- Lu2NbVO8 (space group C2): PBEsol shortest distance from Lu to its first shell of neighbours 2.233 Å, longest distance from Lu to its first shell of neighbours 2.398 Å